{"formula": "As2Te2Se", "sg": "R-3m", "xc": "diffusion Monte Carlo on cohesion (with LDA's fixed nodes, against r²SCAN+rVV10)", "DMC correction to the cohesive energy [eV/atom]": -0.22}
{"formula": "PNTe", "sg": "P1", "xc": "r²SCAN+rVV10", "V/N [Å3/atom]": 19.7}
{"formula": "SrCaFe2As3P", "sg": "Pm", "case": "double counting: fixed, bands: pbesol, kelvin: 600", "xc": "PBEsol+DMFT at 600 K with a fixed double counting, paramagnetic", "Eg (DMFT, paramagnetic) [eV]": 0.0, "correlation-induced mass enhancement calculated with DMFT": 1.99, "electronic specific heat coefficient γ per formula unit from dynamical mean-field theory [mJ/(mol K²)]": 21.2, "maximum persistent local magnetic moment along one axis in the paramagnetic state (DMFT) [μ_B]": 0.92, "maximum DMFT instantaneous local moment √⟨m_z²⟩ [μ_B]": 2.05}
{"formula": "CaPd6TiSe2S6", "sg": "R-3", "case": "(12-32) surface", "xc": "r²SCAN", "electron work function [eV]": 5.13}
{"formula": "Fe2AlO4 spinel", "sg": "Fd-3m", "xc": "r²SCAN+U", "magnetization M [μB per atom]": 0.00}
{"formula": "NiBF6", "sg": "P-1", "xc": "r²SCAN+U", "calculated direct band gap [eV]": 1.59}
{"formula": "Ni5Ba10O17", "sg": "Immm", "xc": "r²SCAN", "modulus of rigidity [GPa]": 43, "E-modulus [GPa]": 110}
{"formula": "Ir2TiBa4O12(10-11) surface", "sg": "R-3m", "xc": "r²SCAN", "surface energy γ [J/m²]": 0.45}
{"formula": "Ca3Fe2C2H", "sg": "I-4m2", "xc": "r²SCAN", "magnetization M [μB per atom]": 0.00}
{"formula": "SnAlAsO4", "sg": "P1", "xc": "r²SCAN+rVV10", "ρ_calc [g/cm3]": 5.25, "signed distance to the hull of all other phases (positive above) [meV/atom]": 131, "crystal binding energy relative to isolated atoms [eV/atom]": 5.16}
{"formula": "Ra4NaB3N6(110) surface", "sg": "Im-3m", "xc": "r²SCAN", "remark": "may be polar", "surface energy γ [J/m²]": 0.87}
{"formula": "ScSbN", "sg": "P4mm", "xc": "r²SCAN+rVV10", "magnetization M [μB per atom]": 0.00}
{"formula": "SnMnBi2S6", "sg": "P21/c", "xc": "r²SCAN+rVV10", "calculated direct band gap [eV]": 0.80}
{"formula": "MgLi5SbTe2", "sg": "Imm2", "xc": "r²SCAN+rVV10", "ρ_calc [g/cm3]": 3.45, "signed distance to the hull of all other phases (positive above) [meV/atom]": 28, "crystal binding energy relative to isolated atoms [eV/atom]": 2.96}
{"formula": "cubic perovskite BaMoO3", "sg": "Pm-3m", "case": "u: 4.6, j: 0.46, bands: r2scan, kelvin: 600", "xc": "r²SCAN+DMFT on the frontier bands at 600 K with U = 4.6 eV and J = 0.46 eV", "instantaneous local magnetic moment along one axis from DMFT on the frontier bands [μ_B]": 1.67}
{"formula": "ScMnSi2", "sg": "Pmmn", "xc": "r²SCAN", "ρ_calc [g/cm3]": 4.21, "signed distance to the hull of all other phases (positive above) [meV/atom]": 97, "crystal binding energy relative to isolated atoms [eV/atom]": 4.65, "total DOS at the Fermi energy [per eV per atom]": 0.36}
{"formula": "TiPtYTe5", "sg": "P4/nmm", "xc": "r²SCAN+rVV10", "heat of formation [eV/atom]": -0.67}
{"formula": "CaC2", "sg": "P2", "measured": "CaC2 (α): formation enthalpy -62.8 kJ/mol (298 K)", "xc": "r²SCANh", "heat of formation [eV/atom]": -0.06}
{"formula": "CaMgIn2O5", "sg": "Cmcm", "xc": "r²SCAN", "magnetization M [μB per atom]": 0.00}
{"formula": "CuCsGeS4(101) surface", "sg": "P42/mnm", "xc": "r²SCAN", "remark": "perhaps lowered by a distortion", "surface energy γ [J/m²]": 0.25}
{"formula": "CrNdOTe", "sg": "P4/nmm", "xc": "r²SCAN", "remark": "4f moments left out", "magnetization M [μB per atom]": 0.00}
{"formula": "Ta2NO7", "sg": "P-1", "xc": "r²SCAN+rVV10", "V/N [Å3/atom]": 12.4}
{"formula": "ScCs3I6", "sg": "P21/c", "case": "no spin", "xc": "r²SCAN+U+rVV10", "calculated electronic band gap [eV]": 2.89}
{"formula": "Mn3B", "sg": "P42/n", "xc": "r²SCAN", "heat of formation [eV/atom]": -0.17}
{"formula": "Ga8Si", "sg": "C2/m", "xc": "r²SCAN", "heat of formation [eV/atom]": 0.04}
{"formula": "Cr2V2C3", "sg": "R-3m", "xc": "r²SCAN", "ρ_calc [g/cm3]": 6.02, "signed distance to the hull of all other phases (positive above) [meV/atom]": 40, "crystal binding energy relative to isolated atoms [eV/atom]": 5.90, "total DOS at the Fermi energy [per eV per atom]": 0.48}
{"formula": "Ir2Sc2B", "sg": "Imma", "xc": "r²SCAN", "heat of formation [eV/atom]": -0.90}
{"formula": "Ag2LiF6", "sg": "Pc", "xc": "HSEsol", "remark": "the magnetic order is undecided", "largest local moment [μ_B]": 0.98, "magnetisation μ0M [T]": 0.00, "energy of the lowest non-ferromagnetic order relative to the ferromagnetic state [meV per magnetic atom]": -37}
{"formula": "Al2VLa", "sg": "R-3m", "xc": "r²SCAN", "magnetization M [μB per atom]": 0.90}
{"formula": "ZnWO3", "sg": "Fddd", "xc": "r²SCAN+U", "energy of the lowest non-ferromagnetic order relative to the ferromagnetic state [meV per magnetic atom]": -259.8}
{"formula": "TiCoYI7", "sg": "C2", "xc": "r²SCAN+U+rVV10", "ρ_calc [g/cm3]": 4.26, "signed distance to the hull of all other phases (positive above) [meV/atom]": 189}
{"formula": "Sr3Nb2As4", "sg": "C2/m", "xc": "r²SCAN", "heat of formation [eV/atom]": -0.99}